Simulation summary

amorphous HfO2 with 6.7 OH per nm², F atom (bonded to Ta; one of 3 alike) of intact adsorbed TaF5, coverage 0.84 per nm² | r2SCAN ΔSCF on r2SCAN+rVV10 geometries (remark: not checked against measurements; one small patch, and a learned potential made the glass) | F 1s core-level shift vs. the mean of the 5 F atoms bonded to Ta in gas-phase TaF5 -3.39 eV | initial-state F 1s core-level shift vs. F bonded to Ta in gas-phase TaF5, averaged over 5 such atoms -2.08 eV | fluorine 1s shift, final-state (screening) part, relative to F bonded to Ta in gaseous TaF5, averaged over 5 such atoms -1.31 eV